DFT results

compound & symmetry & system & theory & remark & result \\
\hline
Ag$_2$CdZn$_3$Ga$_2$S$_8$ & P1 & Sr at the Ag position (SrAg), site 1a at 0.49 0.32 0.52, in the growth that favours it most & r2SCAN with HSE06 band edges & - & energy of defect formation with the Fermi level at the gap centre 1.33 eV \\
Ba4YCo3O12 & C2/m & (001) surface, ending in 3 O over Ba & r²SCAN & - & workfunction 4.61 eV \\
La5Sn2O12 & C2/m & (001) surface, ending in 2 O over La and, on the other side, ending in La over 2 O & r²SCAN & - & average surface energy 0.98 J/m^2; average isotropic surface stress (positive = tensile) 0.2 N/m \\
Y$_2$Ru$_4$IrB$_4$ (001) & Fmmm & 2 B termination above Y & r²SCAN & - & workfunction 3.42 eV \\
dineodymium tritelluride (101) & Pnma & Te termination above Te and NdTe, from the bulk band edges & HSE06 & 4f levels left out & IP 5.46 eV \\
mullite-type Al4Bi2O9 & - & Bi antisite on the Al site, 4e site, x = 0, y = 0, z = 0.26, in the growth limit that most favours the defect & r2SCAN with HSE06 band edges & - & energy of defect formation with the Fermi level at the gap centre 2.99 eV \\
zinc(II) sulfide & - & Zn-vacancy-assisted migration of Zn-site Mg, zinc-blende, q = -2 & HSE06 & this method missed its lab check & activation energy for 3D migration 1.29 eV \\
Cd$_{0.625}$Mg$_{0.375}$GeAs$_2$ & I$\bar{4}$2d & randomly mixed alloy & HSE06 & - & calculated band gap bowing parameter 0.03 eV \\